Calculated properties

Q: What does DFT-HSE06 give for CaNiTi(PO$_4$)$_3$ in R3c, #161?
A: The calculated band gap in one spin channel is 4.26 eV.

Q: What does DFT-r2SCAN give for LaNiAu2 in Cmcm?
A: The V/N is 19.7 A^3/atom.